Simulation summary

NaLa2FeO6 (R-3) (+2% biaxial strain in the (11-20) plane) was studied in SevenNet-0 (machine-learned potential), where its V/N equals 13 Å3/atom. Mg₄SeTe₃ (P3m1, no. 156) (biaxial ε_∥ = +0.5%, (0001) plane) was studied in PBE, where its V/N equals 33 Å3/atom. TiSi (titanium monosilicide) (Cmmm, no. 65) (biaxial ε_∥ = +3%, (010) plane) was studied in PBEsol, where its V/N equals 14 Å3/atom. Ag5PBr2 (R-3m) was studied in MACE-MPA-0 (machine-learned potential), where its V/N equals 23 Å3/atom. Within PBEsol, GeSi₃ (R3m, no. 160) is found to have a V/N of 21 Å3/atom. LiBiSe2 (P4mm) was studied in MACE-MPA-0+D3(BJ) (machine-learned potential), where its V/N equals 24 Å3/atom. RbLiTa₂O₆ (Amm2, no. 38) was studied in revPBE, where its V/N equals 13 Å3/atom. zinc-blende gallium(III) antimonide (+1.6% [001] uniaxial strain) was studied in r²SCAN, where its V/N equals 29 Å3/atom. Within PBE, FePdB₂ (Amm2, no. 38) is found to have a V/N of 9 Å3/atom. RuCoAl2 (Fm-3m) was studied in PBEsol, where its V/N equals 12 Å3/atom. BaSrTi₂O₆ (BST 50/50) (P4/mmm, no. 123) (external pressure of 12 GPa) was studied in LDA, where its V/N equals 11 Å3/atom. Within AM05, Ca₂ZrSnO₆ (P4/mmm, no. 123) is found to have a V/N of 14 Å3/atom. K4HI3 (P4/mmm) was studied in PBEsol, where its V/N equals 40 Å3/atom. Within PET-OMat-S (machine-learned potential), Ga₃NPAs (P3m1, no. 156) (biaxial ε_∥ = -1.2%, (112̄0) plane) is found to have a V/N of 18 Å3/atom. GaAl₂As₃ (P3m1, no. 156) (biaxial ε_∥ = +2%, (112̄0) plane) was studied in PBEsol, where its V/N equals 24 Å3/atom. Within PBE, AlGaCO (R3m, no. 160) (external pressure of 5 GPa) is found to have a V/N of 12 Å3/atom.